Computed values

| compound | space group | theory | result |
|---|---|---|---|
| Ba2FeWO6 | Fm-3m | r2SCAN meta-GGA | density 7.65 g/cm³; energy above competing phases -1 meV/atom; cohesive energy 6.04 eV/atom; states at Fermi level 0.20 per eV per atom |
| LiHoGe2Te4 | Cmmm | r2SCAN+rVV10 | density 6.33 g/cm³ |
| Br<sub>12</sub>Mo<sub>6</sub>S<sub>14</sub>Ti | R-3m | r2SCAN+D4 | density 3.86 g/cm³; energy above competing phases 12 meV/atom |
| calcium iridium oxide (CaIr<sub>2</sub>O<sub>6</sub>) | P-31m | r2SCAN meta-GGA | density 7.46 g/cm³; energy above competing phases 15 meV/atom; cohesive energy 5.11 eV/atom |